[r2SCAN+rVV10] orthorhombic CoTaTe4 [Pmn2_1, orthorhombic]: avg. Bader vol. (Co) = 12.1 Å^3, avg. Bader vol. (Ta) = 15.2 Å^3, avg. Bader vol. (Te) = 31.5 Å^3
[r2SCAN meta-GGA] orthorhombic LaPd [Cmcm, orthorhombic]: avg. Bader vol. (La) = 23.5 Å^3, avg. Bader vol. (Pd) = 27.8 Å^3
[r2SCAN meta-GGA] orthorhombic Y7AlS5 [Cmcm, orthorhombic]: avg. Bader vol. (Y) = 17.2 Å^3, avg. Bader vol. (Al) = 40.4 Å^3, avg. Bader vol. (S) = 27.0 Å^3
[r2SCAN meta-GGA] Ag5Au6Zn [C2/m]: avg. Bader vol. (Ag) = 16.3 Å^3, avg. Bader vol. (Au) = 18.6 Å^3, avg. Bader vol. (Zn) = 12.7 Å^3
[r2SCAN meta-GGA] Y2GeSi2 [Immm]: avg. Bader vol. (Y) = 15.9 Å^3, avg. Bader vol. (Ge) = 23.6 Å^3, avg. Bader vol. (Si) = 24.1 Å^3
[r2SCAN meta-GGA] hexagonal SrPd3In3 [P6_3/m, hexagonal]: avg. Bader vol. (Sr) = 18.2 Å^3, avg. Bader vol. (Pd) = 23.1 Å^3, avg. Bader vol. (In) = 24.6 Å^3
[r2SCAN meta-GGA] tetragonal La2ScIn3 [P4/mmm, tetragonal]: avg. Bader vol. (La) = 26.1 Å^3, avg. Bader vol. (Sc) = 13.9 Å^3, avg. Bader vol. (In) = 33.8 Å^3
[r2SCAN+rVV10] monoclinic Na2AuSb2 [C2/m, monoclinic]: avg. Bader vol. (Na) = 10.0 Å^3, avg. Bader vol. (Au) = 31.2 Å^3, avg. Bader vol. (Sb) = 38.7 Å^3
[r2SCAN meta-GGA] tetragonal EuYRh2B2N2 [P4mm, tetragonal]: avg. Bader vol. (Eu) = 16.3 Å^3, avg. Bader vol. (Y) = 14.0 Å^3, avg. Bader vol. (Rh) = 16.1 Å^3, avg. Bader vol. (B) = 5.4 Å^3, avg. Bader vol. (N) = 15.6 Å^3
[r2SCAN meta-GGA] Nb6Co16Ge7 [Fm-3m]: avg. Bader vol. (Nb) = 15.0 Å^3, avg. Bader vol. (Co) = 11.5 Å^3, avg. Bader vol. (Ge) = 13.2 Å^3
[r2SCAN meta-GGA] tetragonal AcNiSi3 [I4mm, tetragonal]: avg. Bader vol. (Ac) = 22.4 Å^3, avg. Bader vol. (Ni) = 15.0 Å^3, avg. Bader vol. (Si) = 17.5 Å^3
[r2SCAN meta-GGA] cubic ordered ZnSe0.875S0.125 [F-43m, cubic]: avg. Bader vol. (Zn) = 14.5 Å^3, avg. Bader vol. (Se) = 30.6 Å^3, avg. Bader vol. (S) = 27.6 Å^3
[r2SCAN meta-GGA] Ba2ZnIn3 [Cm]: avg. Bader vol. (Ba) = 29.8 Å^3, avg. Bader vol. (Zn) = 25.7 Å^3, avg. Bader vol. (In) = 33.6 Å^3
[r2SCAN meta-GGA] tetragonal Y3Cu4P4O2 [I4/mmm, tetragonal]: avg. Bader vol. (Y) = 13.7 Å^3, avg. Bader vol. (Cu) = 12.4 Å^3, avg. Bader vol. (P) = 20.4 Å^3, avg. Bader vol. (O) = 12.7 Å^3
[r2SCAN meta-GGA] La2Pt6AlB [I4mm]: avg. Bader vol. (La) = 19.2 Å^3, avg. Bader vol. (Pt) = 21.8 Å^3, avg. Bader vol. (Al) = 4.8 Å^3, avg. Bader vol. (B) = 7.6 Å^3
[r2SCAN meta-GGA] monoclinic Sr2Ti6O11N2 [Cm, monoclinic]: avg. Bader vol. (Sr) = 17.8 Å^3, avg. Bader vol. (Ti) = 7.1 Å^3, avg. Bader vol. (O) = 13.9 Å^3, avg. Bader vol. (N) = 15.1 Å^3
[r2SCAN meta-GGA] hexagonal Ho5In3 [P6_3/mcm, hexagonal]: avg. Bader vol. (Ho) = 22.2 Å^3, avg. Bader vol. (In) = 38.8 Å^3
[r2SCAN+rVV10] orthorhombic RbDy2Cl7 [Pnma, orthorhombic]: avg. Bader vol. (Rb) = 27.9 Å^3, avg. Bader vol. (Dy) = 15.0 Å^3, avg. Bader vol. (Cl) = 30.5 Å^3
[r2SCAN meta-GGA] tetragonal Y5Rh2Ga [I4/mcm, tetragonal]: avg. Bader vol. (Y) = 18.7 Å^3, avg. Bader vol. (Rh) = 31.3 Å^3, avg. Bader vol. (Ga) = 38.8 Å^3
[r2SCAN meta-GGA] tetragonal AgH4F5 [I4_1/a, tetragonal]: avg. Bader vol. (Ag) = 19.7 Å^3, avg. Bader vol. (H) = 0.9 Å^3, avg. Bader vol. (F) = 16.1 Å^3
[r2SCAN meta-GGA] tetragonal Ti5FeIr4 [P4/mmm, tetragonal]: avg. Bader vol. (Ti) = 9.1 Å^3, avg. Bader vol. (Fe) = 15.9 Å^3, avg. Bader vol. (Ir) = 21.0 Å^3
[r2SCAN meta-GGA] trigonal Rb2Sn2Ge2O7 [P-3m1, trigonal]: avg. Bader vol. (Rb) = 24.6 Å^3, avg. Bader vol. (Sn) = 26.5 Å^3, avg. Bader vol. (Ge) = 8.1 Å^3, avg. Bader vol. (O) = 16.5 Å^3
[r2SCAN meta-GGA] SrAgP [P63/mmc]: avg. Bader vol. (Sr) = 18.7 Å^3, avg. Bader vol. (Ag) = 22.9 Å^3, avg. Bader vol. (P) = 28.4 Å^3
[r2SCAN meta-GGA] CeCo4B4-type DyRh4B4: avg. Bader vol. (Dy) = 14.2 Å^3, avg. Bader vol. (Rh) = 14.7 Å^3, avg. Bader vol. (B) = 7.8 Å^3